First-principles data

According to r2SCAN, La₂TaSbO₈ in P2, No. 3 has an electronic contribution to the dielectric constant from r2SCAN of 4.19.
According to r2SCAN, Pb₂YSbO₆ in Fm-3m, No. 225 has an electronic contribution to the dielectric constant from r2SCAN of 5.60.
According to r2SCAN, chalcopyrite CaGeN₂ has an electronic contribution to the dielectric constant from r2SCAN of 5.15.
At the r2SCAN level, NaLiSiO₃ in Cc, No. 9 shows an electronic contribution to the dielectric constant from r2SCAN of 2.45.
At the r2SCAN level, BaHg₂F₆ in I4/mmm, No. 139 shows an electronic contribution to the dielectric constant from r2SCAN of 2.96.
According to r2SCAN, KAlICl3 in P212121 has an electronic contribution to the dielectric constant from r2SCAN of 2.57.
According to r2SCAN, RaTiS₃ in Cmc2₁, No. 36 has an electronic contribution to the dielectric constant from r2SCAN of 8.85.
According to r2SCAN, CsIrS₂ in R-3m, No. 166 has an electronic contribution to the dielectric constant from r2SCAN of 8.21.